Relaxed structures from a DFT study of an O vacancy near the interface of orthorhombic HfO2(100) on amorphous SiO2

They can include metastable forms and reference structures, such as a clean host or a free molecule. Learned potentials proposed many of the starting structures, and made any amorphous part.

A reaction's end (H2Hf50O174Si37), relaxed in r2SCAN:
263
Lattice="11.2608 0 0 0.0512 11.2991 0 0 0 25.829" pbc="T T T"
O 11.157 10.22 0.018
O 6.707 1.069 0.1
O 2.865 6.017 0.111
O 4.922 7.654 0.224
O 9.266 1.885 0.269
O 0.346 6.76 0.29
O 7.229 8.848 0.293
O 4.856 4.145 0.407
O 2.439 10.924 0.384
Hf 2.393 1.834 0.948
Hf 9.067 4.1 0.936
Hf 1.089 4.959 0.958
Hf 3.533 9.302 1.1
Hf 11.239 8.566 1.169
Hf 5.869 2.782 1.327
Hf 4.595 5.876 1.271
Hf 6.794 10.704 1.252
Hf 10.413 0.602 1.427
Hf 8.188 7.363 1.394
O 8.744 10.693 1.743
O 4.216 1.585 1.781
O 10.857 3.676 1.833
O 6.537 6.172 1.861
O 1.838 8.408 1.883
O 0.931 1.075 2.45
O 7.654 3.309 2.397
O 2.001 3.373 2.438
O 5.314 10.039 2.401
O 9.883 7.887 2.538
O 3.175 5.547 2.624
O 8.843 5.571 2.569
O 4.136 7.862 2.65
O 6.455 1.01 2.701
O 10.982 10.176 2.665
O 0.696 6.095 2.939
O 5.271 3.976 3.025
O 7.475 8.587 3.011
O 3.005 10.655 3.019
O 9.748 1.609 3.107
Hf 4.587 0.502 3.602
Hf 0.244 2.825 3.608
Hf 7.011 5.082 3.631
Hf 2.397 7.282 3.611
Hf 9.223 9.641 3.705
Hf 7.902 1.795 4.007
Hf 3.401 4.041 4.002
Hf 10.244 6.263 4.013
Hf 5.622 8.538 3.962
Hf 1.244 10.818 3.974
O 3.45 1.941 4.45
O 10.276 4.198 4.519
O 5.774 6.469 4.477
O 1.227 8.727 4.5
O 8.035 11.034 4.509
O 0.478 1.268 5.021
O 7.246 3.539 5.045
O 9.509 8.057 5.045
O 5.018 10.296 5.01
O 2.713 5.784 5.1
O 1.644 3.52 5.218
O 8.41 5.787 5.205
O 3.901 8.028 5.247
O 10.654 10.32 5.249
O 6.115 1.278 5.281
O 4.621 4.224 5.722
O 0.143 6.485 5.732
O 6.891 8.764 5.693
O 2.421 11.022 5.723
O 9.092 1.995 5.761
Hf 2.261 1.775 6.268
Hf 9.042 4.052 6.285
Hf 4.525 6.298 6.27
Hf 0.044 8.581 6.265
Hf 6.791 10.836 6.264
Hf 10.294 0.604 6.605
Hf 5.806 2.846 6.647
Hf 8.061 7.378 6.593
Hf 3.598 9.612 6.607
Hf 1.324 5.09 6.656
O 6.371 6.175 7.115
O 1.876 8.477 7.135
O 8.619 10.742 7.131
O 4.076 1.708 7.165
O 10.86 3.925 7.178
O 0.803 1.113 7.607
O 9.839 7.905 7.639
O 5.357 10.171 7.626
O 7.582 3.399 7.713
O 3.11 5.612 7.681
O 8.728 5.633 7.836
O 4.221 7.906 7.85
O 10.974 10.156 7.823
O 6.454 1.135 7.91
O 1.946 3.354 7.926
O 7.47 8.481 8.343
O 9.703 1.696 8.431
O 5.212 3.905 8.428
O 0.728 6.205 8.361
O 3.019 10.74 8.375
Hf 4.68 0.614 8.927
Hf 0.161 2.831 8.947
Hf 6.897 5.167 8.906
Hf 2.456 7.368 8.884
Hf 9.152 9.694 8.872
Hf 10.137 6.379 9.191
Hf 1.178 10.78 9.173
Hf 7.854 1.869 9.319
Hf 3.381 3.998 9.337
Hf 5.641 8.621 9.264
O 5.624 6.517 9.683
O 1.17 8.717 9.668
O 8.037 11.143 9.807
O 3.454 1.922 9.927
O 10.274 4.287 9.868
O 0.58 1.206 10.152
O 9.528 8.122 10.232
O 5.092 10.387 10.206
O 2.676 5.777 10.255
O 7.249 3.677 10.435
O 8.359 5.917 10.396
O 10.599 10.36 10.376
O 3.821 8.127 10.536
O 6.076 1.436 10.581
O 1.566 3.5 10.647
O 11.222 6.497 11.048
O 6.861 8.813 10.963
O 9.055 2.124 11.125
O 4.582 4.234 11.055
O 2.257 10.811 11.145
Hf 4.401 6.341 11.436
Hf 0.08 8.621 11.43
Hf 2.167 1.562 11.529
Hf 9.019 4.207 11.497
Hf 6.672 10.857 11.57
Hf 9.979 0.426 11.795
Hf 8.172 7.511 11.839
Hf 1.167 5.188 11.909
Hf 5.881 3.02 12.075
O 6.322 6.25 12.162
O 1.762 8.203 12.318
Hf 3.304 9.434 12.301
O 8.448 10.706 12.352
O 0.397 1.428 12.7
O 10.762 3.851 12.674
O 2.939 5.799 12.826
O 3.576 1.113 12.908
O 9.853 8.114 12.895
O 8.736 5.744 12.957
O 5.139 10.344 13.037
O 10.991 10.255 12.953
O 6.192 1.22 13.103
O 4.583 7.665 13.178
O 1.909 3.298 13.309
O 7.509 3.69 13.273
Si 0.302 2.768 13.622
O 4.611 3.484 13.601
Si 6.059 7.119 13.576
O 7.252 8.161 13.564
Si 4.845 0.514 13.736
H 8.436 2.046 13.7
O 9.208 1.45 13.769
O 0.76 5.82 13.832
Si 10.293 9.228 14.003
Si 7.82 5.092 14.149
O 2.673 9.867 14.166
Si 2.246 6.14 14.341
H 8.961 0.797 14.441
Si 3.215 3.554 14.372
O 6.463 5.904 14.624
O 0.265 8.695 14.883
O 9.141 9.694 15.053
O 2.929 4.925 15.181
O 2.498 7.466 15.216
Si 1.841 8.959 15.199
O 4.827 0.677 15.369
O 2.955 2.375 15.456
O 8.743 5.002 15.476
O 0.376 0.439 15.872
Si 11.215 2.01 15.854
Si 4.188 1.841 16.342
O 9.637 1.978 16.308
O 9.409 7.453 16.401
O 5.183 3.129 16.535
Si 9.131 9.048 16.562
Si 9.417 5.866 16.691
O 1.739 9.654 16.69
O 0.738 2.904 16.964
O 10.881 5.237 16.992
Si 0.502 10.634 17.084
O 7.697 9.261 17.333
O 10.353 9.819 17.32
O 7.599 3.104 17.394
Si 8.925 2.285 17.732
O 3.721 1.426 17.849
Si 6.12 3.575 17.779
Si 11.261 3.968 17.942
O 8.675 5.604 18.09
O 6.14 5.155 18.17
O 0.668 0.216 18.439
O 8.519 0.925 18.492
O 9.972 3.188 18.576
Si 7.059 8.989 18.826
Si 7.379 5.867 18.985
O 5.631 2.715 19.058
O 0.923 4.402 19.172
O 7.349 7.454 19.194
O 5.457 9.091 19.167
Si 4.284 1.861 19.329
O 1.433 6.944 19.636
O 7.787 10.055 19.8
Si 8.555 0.139 19.905
O 0.745 9.432 19.852
Si 0.389 10.988 19.938
O 4.673 0.521 20.113
Si 1.294 5.474 20.299
O 10.11 11.128 20.326
O 3.354 2.699 20.382
O 7.527 5.183 20.436
Si 1.61 8.282 20.529
O 3.153 8.766 20.541
Si 4.763 8.821 20.63
O 2.723 5.141 20.945
O 1.152 0.478 21.071
O 7.963 1.086 21.054
O 5.165 4.372 21.199
O 5.292 7.457 21.329
Si 3.649 3.933 21.433
O 0.238 5.548 21.538
Si 4.748 0.207 21.704
Si 6.653 4.687 21.699
O 5.209 9.954 21.707
O 0.948 8.014 21.993
Si 7.298 1.751 22.339
O 7.336 3.351 22.269
O 3.345 0.413 22.424
Si 1.77 0.675 22.54
O 5.796 1.175 22.46
Si 0.433 6.647 22.733
O 6.532 5.803 22.867
Si 5.498 7.05 22.888
O 3.45 3.694 23.032
O 1.469 2.157 23.121
O 4.095 6.734 23.607
O 10.345 6.713 23.619
O 1.246 10.907 23.631
O 8.119 1.402 23.703
O 1.622 6.283 23.75
O 6.193 8.249 23.747
Si 2.57 2.868 24.123
Si 2.815 6.983 24.61
O 3.354 1.753 24.968
O 2.642 8.502 25.137
Si 7.908 1.909 25.207
Si 10.145 6.413 25.221
Si 5.86 8.692 25.245
Si 1.142 11.068 25.221
O 1.889 3.582 25.475
O 10.64 4.769 25.496
O 7.416 3.407 25.577
O 5.185 10.115 25.623
O 0.583 1.236 25.746
O 8.596 5.87 25.787
O 9.637 7.959 25.81

A reaction's end (H2Hf50O174Si37), relaxed in r2SCAN:
263
Lattice="11.2608 0 0 0.0512 11.2991 0 0 0 25.829" pbc="T T T"
O 11.155 10.215 0.036
O 2.864 5.998 0.142
O 6.676 1.086 0.189
O 4.935 7.634 0.207
O 9.253 1.921 0.331
O 0.348 6.759 0.293
O 7.239 8.838 0.251
O 4.819 4.122 0.444
O 2.444 10.905 0.379
Hf 2.397 1.842 0.938
Hf 9.068 4.123 0.978
Hf 1.087 4.955 0.959
Hf 3.544 9.276 1.058
Hf 11.248 8.563 1.178
Hf 4.609 5.872 1.281
Hf 6.8 10.674 1.262
Hf 10.422 0.612 1.445
Hf 5.862 2.795 1.394
Hf 8.192 7.377 1.39
O 8.754 10.708 1.746
O 4.209 1.587 1.783
O 10.864 3.692 1.857
O 6.553 6.17 1.865
O 1.856 8.412 1.869
O 7.675 3.318 2.449
O 2.019 3.396 2.427
O 5.302 10.051 2.387
O 0.952 1.093 2.454
O 9.883 7.904 2.541
O 8.859 5.593 2.577
O 4.156 7.877 2.636
O 6.455 1.01 2.743
O 3.21 5.569 2.655
O 11.001 10.189 2.674
O 0.719 6.122 2.937
O 7.474 8.641 2.978
O 3.012 10.667 3.036
O 9.774 1.611 3.131
O 5.293 3.992 3.057
Hf 4.582 0.51 3.605
Hf 0.269 2.843 3.618
Hf 2.421 7.308 3.608
Hf 7.038 5.103 3.653
Hf 9.243 9.665 3.708
Hf 7.921 1.812 4.029
Hf 3.42 4.069 4.021
Hf 10.272 6.289 4.017
Hf 5.633 8.566 3.96
Hf 1.26 10.843 3.986
O 3.483 1.969 4.462
O 10.304 4.226 4.519
O 5.803 6.505 4.473
O 1.245 8.75 4.494
O 8.067 11.052 4.523
O 0.514 1.297 5.041
O 9.535 8.086 5.042
O 5.051 10.326 5.019
O 7.274 3.569 5.067
O 2.741 5.82 5.111
O 1.671 3.551 5.21
O 8.439 5.817 5.202
O 3.929 8.064 5.242
O 6.163 1.303 5.316
O 10.681 10.35 5.26
O 4.649 4.256 5.73
O 0.17 6.518 5.729
O 6.92 8.794 5.683
O 2.454 11.052 5.732
O 9.131 2.025 5.77
Hf 2.307 1.811 6.276
Hf 9.08 4.083 6.287
Hf 4.568 6.336 6.27
Hf 0.081 8.615 6.266
Hf 6.836 10.864 6.275
Hf 10.339 0.642 6.619
Hf 8.096 7.415 6.588
Hf 3.644 9.654 6.612
Hf 5.85 2.88 6.659
Hf 1.369 5.131 6.651
O 6.413 6.207 7.104
O 1.923 8.515 7.12
O 8.659 10.788 7.143
O 4.121 1.735 7.178
O 10.907 3.963 7.169
O 0.856 1.151 7.634
O 9.879 7.945 7.628
O 5.405 10.217 7.649
O 7.635 3.433 7.715
O 3.16 5.657 7.682
O 8.768 5.677 7.821
O 4.282 7.955 7.845
O 11.017 10.197 7.833
O 6.504 1.178 7.942
O 2.006 3.393 7.89
O 0.784 6.253 8.348
O 7.516 8.532 8.33
O 9.757 1.73 8.436
O 5.265 3.955 8.419
O 3.07 10.774 8.386
Hf 4.736 0.65 8.95
Hf 0.212 2.892 8.937
Hf 6.953 5.206 8.898
Hf 2.512 7.429 8.866
Hf 9.192 9.733 8.877
Hf 10.188 6.423 9.171
Hf 1.228 10.838 9.18
Hf 7.921 1.911 9.331
Hf 3.435 4.052 9.314
Hf 5.7 8.693 9.281
O 1.225 8.775 9.65
O 5.709 6.59 9.674
O 10.298 4.343 9.815
O 8.112 11.185 9.842
O 3.514 1.976 9.935
O 0.591 1.263 10.199
O 2.752 5.84 10.235
O 9.589 8.165 10.216
O 5.139 10.443 10.256
O 7.312 3.71 10.403
O 8.411 5.965 10.384
O 10.653 10.398 10.389
O 1.602 3.572 10.539
O 3.889 8.184 10.509
O 6.154 1.471 10.6
O 4.65 4.293 11.034
O 11.288 6.565 11.008
O 6.987 8.916 10.959
O 2.273 10.875 11.131
O 9.151 2.19 11.153
Hf 4.487 6.399 11.413
Hf 0.156 8.662 11.427
Hf 2.216 1.645 11.523
Hf 9.07 4.26 11.478
Hf 6.786 10.941 11.622
Hf 10.153 0.503 11.771
Hf 1.277 5.271 11.826
Hf 8.245 7.55 11.822
Hf 5.941 3.051 12.067
O 6.401 6.33 12.149
O 1.855 8.258 12.275
Hf 3.392 9.518 12.252
O 10.86 3.98 12.531
O 8.546 11.068 12.485
O 0.457 1.546 12.787
O 3.047 5.852 12.793
O 3.601 1.09 12.878
O 9.901 8.198 12.867
O 8.805 5.804 12.967
O 11.054 10.312 12.973
O 5.225 10.377 13.045
O 6.204 1.276 13.117
O 2.06 3.366 13.072
O 4.653 7.748 13.132
O 7.534 3.767 13.209
O 7.321 8.253 13.536
Si 0.389 2.99 13.555
O 4.673 3.485 13.587
Si 6.124 7.218 13.552
Si 4.875 0.541 13.731
O 0.844 5.883 13.746
Si 10.362 9.269 14.019
Si 7.828 5.142 14.101
O 2.75 9.894 14.128
Si 3.242 3.553 14.284
Si 2.327 6.152 14.285
O 10.059 2.074 14.613
H 9.12 2.31 14.583
O 6.51 5.999 14.604
O 0.358 8.678 14.832
H 0.613 3.409 14.917
O 2.941 4.904 15.12
Si 1.939 8.941 15.13
O 9.22 9.624 15.118
O 2.615 7.463 15.16
O 2.869 2.362 15.338
O 4.794 0.698 15.36
O 8.703 4.894 15.44
O 0.176 0.188 15.904
Si 10.593 1.528 16.12
Si 4.069 1.845 16.282
O 9.407 7.326 16.345
O 4.995 3.186 16.471
Si 9.182 8.918 16.593
O 1.856 9.572 16.646
Si 9.351 5.753 16.669
O 9.198 1.237 16.861
O 0.216 2.584 16.973
O 10.763 5.05 17.027
Si 0.559 10.412 17.107
O 7.407 3.08 17.32
O 7.764 9.15 17.401
O 10.46 9.54 17.396
Si 5.937 3.623 17.701
O 3.608 1.412 17.788
Si 8.503 2.143 18.012
Si 10.97 3.757 17.991
O 8.56 5.543 18.044
O 6.013 5.198 18.093
O 0.891 11.292 18.435
O 9.645 3.086 18.675
Si 7.033 8.883 18.856
O 7.78 1.115 19.003
O 5.434 2.805 18.994
Si 7.277 5.796 18.955
O 5.412 8.992 19.12
O 0.691 4.19 19.191
Si 4.171 1.843 19.27
O 7.305 7.36 19.271
O 1.161 6.812 19.583
O 9.99 11.221 19.85
O 7.716 9.906 19.902
Si 0.289 10.903 19.89
O 4.665 0.528 20.049
O 0.528 9.325 20.002
Si 8.369 0.04 20.056
O 3.209 2.617 20.343
Si 1.119 5.33 20.251
O 3.034 8.58 20.321
O 7.407 5.011 20.352
Si 1.481 8.136 20.475
Si 4.634 8.707 20.541
O 2.609 5.069 20.797
O 0.88 0.421 21.111
O 5.034 4.293 21.184
O 5.187 7.384 21.304
Si 3.509 3.871 21.368
O 8.105 0.658 21.498
Si 4.629 0.151 21.631
Si 6.547 4.546 21.637
O 0.176 5.395 21.582
O 4.965 9.872 21.623
O 1 7.84 21.996
O 7.218 3.17 22.138
O 3.203 0.441 22.274
Si 7.223 1.591 22.442
Si 1.633 0.646 22.514
O 5.716 1.012 22.464
O 6.481 5.697 22.784
Si 0.43 6.512 22.752
Si 5.46 6.965 22.851
O 3.287 3.669 22.966
O 1.332 2.118 23.12
O 4.079 6.643 23.612
O 10.342 6.67 23.625
O 1.223 10.866 23.643
O 6.171 8.167 23.707
O 8.023 1.429 23.834
O 1.608 6.164 23.791
Si 2.458 2.836 24.09
Si 2.803 6.92 24.61
O 3.277 1.726 24.913
O 2.647 8.452 25.107
Si 10.143 6.408 25.232
Si 5.869 8.661 25.203
Si 1.138 11.057 25.231
Si 7.87 1.94 25.318
O 1.848 3.568 25.463
O 10.629 4.766 25.519
O 5.197 10.088 25.585
O 7.38 3.438 25.666
O 0.575 1.224 25.756
O 8.591 5.876 25.794
O 9.647 7.96 25.811

A reaction's end (H2Hf50O174Si37), relaxed in HSE06:
263
Lattice="11.2608 0 0 0.0512 11.2991 0 0 0 25.829" pbc="T T T"
O 11.171 10.209 0.028
O 6.723 1.063 0.111
O 2.873 6.009 0.111
O 4.935 7.648 0.228
O 9.276 1.885 0.268
O 0.354 6.756 0.293
O 7.239 8.845 0.289
O 4.878 4.149 0.411
O 2.447 10.92 0.387
Hf 2.393 1.824 0.95
Hf 9.075 4.097 0.941
Hf 1.097 4.957 0.965
Hf 3.541 9.296 1.104
Hf 11.245 8.555 1.179
Hf 5.877 2.781 1.331
Hf 4.602 5.872 1.276
Hf 6.8 10.693 1.26
Hf 10.416 0.593 1.428
Hf 8.19 7.358 1.396
O 4.218 1.597 1.787
O 10.862 3.692 1.846
O 8.749 10.695 1.751
O 6.539 6.177 1.874
O 1.844 8.416 1.893
O 7.654 3.312 2.403
O 2 3.369 2.44
O 5.313 10.041 2.406
O 0.927 1.075 2.45
O 9.878 7.888 2.544
O 3.17 5.546 2.621
O 8.841 5.574 2.575
O 6.455 1.009 2.703
O 4.139 7.859 2.651
O 10.982 10.172 2.668
O 0.698 6.112 2.939
O 5.273 3.989 3.022
O 7.475 8.604 3.001
O 3.007 10.668 3.019
O 9.752 1.614 3.101
Hf 4.587 0.501 3.601
Hf 0.243 2.82 3.609
Hf 7.012 5.08 3.635
Hf 2.399 7.279 3.611
Hf 9.224 9.637 3.707
Hf 7.906 1.792 4.01
Hf 3.403 4.039 4.001
Hf 10.245 6.26 4.016
Hf 5.625 8.537 3.965
Hf 1.246 10.814 3.976
O 3.463 1.947 4.458
O 10.288 4.204 4.527
O 5.787 6.477 4.485
O 1.239 8.732 4.509
O 8.048 11.04 4.516
O 0.489 1.264 5.021
O 7.256 3.538 5.046
O 9.517 8.054 5.047
O 5.027 10.296 5.011
O 2.724 5.781 5.098
O 1.651 3.518 5.218
O 8.419 5.785 5.209
O 3.912 8.027 5.249
O 6.129 1.278 5.284
O 10.662 10.316 5.251
O 4.632 4.231 5.716
O 0.155 6.492 5.727
O 6.905 8.771 5.685
O 2.433 11.027 5.717
O 9.106 2 5.754
Hf 2.264 1.771 6.265
Hf 9.045 4.049 6.286
Hf 4.529 6.295 6.27
Hf 0.047 8.577 6.266
Hf 6.796 10.833 6.263
Hf 10.296 0.602 6.605
Hf 5.807 2.845 6.647
Hf 8.063 7.377 6.595
Hf 3.599 9.611 6.607
Hf 1.326 5.089 6.655
O 6.374 6.185 7.121
O 1.879 8.49 7.142
O 8.622 10.751 7.138
O 4.079 1.72 7.17
O 10.864 3.938 7.184
O 0.801 1.118 7.602
O 9.839 7.908 7.64
O 5.355 10.176 7.622
O 7.58 3.403 7.712
O 3.107 5.619 7.678
O 8.726 5.637 7.837
O 10.972 10.16 7.824
O 6.452 1.14 7.912
O 1.946 3.359 7.926
O 4.219 7.911 7.851
O 7.473 8.493 8.335
O 9.707 1.707 8.421
O 5.215 3.915 8.422
O 0.732 6.215 8.354
O 3.021 10.752 8.369
Hf 4.678 0.614 8.922
Hf 0.162 2.829 8.942
Hf 6.897 5.166 8.904
Hf 2.456 7.368 8.881
Hf 9.155 9.692 8.872
Hf 10.142 6.374 9.191
Hf 1.181 10.775 9.174
Hf 7.858 1.866 9.317
Hf 3.383 3.994 9.337
Hf 5.645 8.623 9.262
O 5.633 6.526 9.685
O 1.172 8.72 9.671
O 8.054 11.151 9.817
O 3.467 1.927 9.937
O 10.286 4.291 9.872
O 0.595 1.206 10.143
O 9.533 8.118 10.231
O 5.107 10.391 10.197
O 2.686 5.776 10.251
O 7.259 3.676 10.432
O 8.368 5.912 10.394
O 10.603 10.361 10.38
O 3.828 8.129 10.534
O 6.088 1.438 10.578
O 1.578 3.499 10.647
O 4.595 4.243 11.045
O 11.231 6.497 11.042
O 6.874 8.822 10.954
O 9.065 2.128 11.113
O 2.261 10.811 11.14
Hf 4.403 6.343 11.429
Hf 0.076 8.617 11.429
Hf 2.161 1.558 11.527
Hf 9.025 4.205 11.492
Hf 6.668 10.86 11.568
Hf 9.965 0.422 11.8
Hf 8.168 7.507 11.834
Hf 1.169 5.183 11.909
Hf 5.882 3.021 12.067
O 6.324 6.258 12.158
O 1.76 8.204 12.312
Hf 3.297 9.431 12.305
O 8.436 10.725 12.369
O 0.389 1.427 12.694
O 10.765 3.85 12.677
O 2.941 5.795 12.821
O 3.554 1.099 12.917
O 9.848 8.112 12.89
O 8.733 5.742 12.953
O 10.976 10.249 12.953
O 5.131 10.35 13.03
O 6.169 1.223 13.092
O 4.583 7.662 13.171
O 1.9 3.29 13.314
O 7.505 3.696 13.268
Si 0.295 2.76 13.623
O 4.597 3.47 13.582
Si 6.058 7.122 13.568
O 7.248 8.161 13.555
Si 4.831 0.516 13.731
H 8.443 2.101 13.692
O 9.2 1.49 13.764
O 0.769 5.812 13.826
Si 10.287 9.22 14.002
Si 7.812 5.1 14.141
O 2.672 9.853 14.17
Si 2.251 6.133 14.334
Si 3.212 3.548 14.366
H 8.953 0.863 14.453
O 6.456 5.908 14.613
O 0.262 8.691 14.875
O 9.138 9.674 15.057
O 2.936 4.921 15.171
O 2.493 7.456 15.212
Si 1.836 8.947 15.197
O 4.824 0.677 15.363
O 2.958 2.378 15.459
O 8.725 5.016 15.474
O 0.379 0.436 15.888
Si 11.21 2 15.861
Si 4.191 1.839 16.337
O 9.632 1.96 16.312
O 9.413 7.448 16.416
O 5.186 3.122 16.527
Si 9.132 9.039 16.568
Si 9.405 5.862 16.695
O 1.733 9.641 16.686
O 0.723 2.903 16.967
O 10.862 5.224 16.993
Si 0.504 10.622 17.088
O 7.702 9.25 17.342
O 10.353 9.813 17.317
O 7.593 3.09 17.39
Si 8.915 2.271 17.732
O 3.729 1.423 17.843
Si 6.118 3.571 17.771
Si 11.242 3.961 17.945
O 8.665 5.601 18.092
O 6.139 5.15 18.159
O 0.673 0.193 18.447
O 8.509 0.92 18.501
O 9.958 3.176 18.573
Si 7.054 8.981 18.83
Si 7.368 5.861 18.985
O 5.623 2.723 19.051
O 0.892 4.393 19.18
O 7.339 7.446 19.197
O 5.453 9.081 19.169
Si 4.284 1.863 19.321
O 1.41 6.926 19.635
O 7.774 10.051 19.803
Si 8.549 0.13 19.909
O 0.737 9.415 19.854
Si 0.382 10.968 19.943
O 4.678 0.528 20.109
Si 1.277 5.461 20.303
O 10.102 11.106 20.318
O 3.35 2.696 20.369
O 7.506 5.174 20.432
Si 1.6 8.263 20.522
O 3.144 8.735 20.518
Si 4.749 8.81 20.624
O 2.712 5.127 20.929
O 1.131 0.456 21.085
O 7.976 1.077 21.065
O 5.149 4.362 21.218
O 5.284 7.459 21.336
Si 3.632 3.922 21.428
O 0.239 5.538 21.553
Si 4.738 0.206 21.697
Si 6.641 4.679 21.7
O 5.171 9.949 21.699
O 0.941 8.003 21.986
Si 7.298 1.741 22.342
O 7.322 3.341 22.262
O 3.337 0.434 22.409
Si 1.759 0.664 22.545
O 5.803 1.149 22.457
Si 0.436 6.644 22.739
O 6.531 5.802 22.86
Si 5.5 7.05 22.89
O 3.411 3.677 23.02
O 1.442 2.138 23.132
O 4.105 6.732 23.618
O 10.352 6.707 23.629
O 1.26 10.89 23.64
O 8.115 1.405 23.708
O 6.194 8.248 23.749
O 1.631 6.3 23.751
Si 2.546 2.855 24.123
Si 2.826 6.981 24.617
O 3.339 1.748 24.965
Si 7.916 1.905 25.214
Si 10.153 6.408 25.231
O 2.66 8.495 25.15
Si 5.868 8.686 25.248
Si 1.151 11.057 25.227
O 1.881 3.57 25.48
O 10.645 4.77 25.508
O 7.425 3.399 25.588
O 5.197 10.105 25.634
O 0.586 1.22 25.75
O 8.607 5.866 25.797
O 9.646 7.949 25.821
